Simulation summary

crystal	system	theory	remark	log10 of the rate of crossing the barrier in s⁻¹ (from the gas at 1 Torr, per free site, 25 °C)	log10 of the rate of crossing the barrier in s⁻¹ (from the gas at 1 Torr, per free site, 250 °C)	log10 of the rate of crossing the barrier in s⁻¹ (from the gas at 1 Torr, per free site, 600 °C)	log10 of the rate constant of crossing the barrier in s⁻¹ (from the adsorbed state, 25 °C)	log10 of the rate constant of crossing the barrier in s⁻¹ (from the adsorbed state, 250 °C)	log10 of the rate constant of crossing the barrier in s⁻¹ (from the adsorbed state, 600 °C)
α-cristobalite SiO2(101) with 4.9 single silanols per nm²	etch step (*NH)(*O)2SiF + H2O(g) → (*O)2SiF(OH)···*NH2 (H2O adding across the Si-N back bond; NH in place of one of the site's O neighbours), 1.63 nm² cell	transition-state theory on rev-vdW-DF2//r2SCAN+rVV10	r2SCAN+rVV10 missed its lab check on barriers	-12.0	-6.1	-2.9	-11.0	-1.2	4.0